{"formula": "underdense amorphous InGaZnO4 of density 4.75 g/cm³", "case": "H atom (neighbours Ga at 1.62 Å (which has 3 O), In at 2.13 Å (4 O); nearest O at 2.80 and 2.80 Å) at an O vacancy holding two H (charge +2; as one H on metal and a hydroxyl; the missing O was bonded to 2 In and 1 Ga; nearest metals Ga at 1.7 Å, In at 2.0 Å, In at 2.3 Å, In at 3.6 Å and Zn at 4.6 Å)", "xc": "r²SCAN", "remark": "such values missed their lab check, which had only other elements; a learned potential made the glass", "C_Q(²H) [MHz]": 0.078, "EFG tensor asymmetry": 0.10}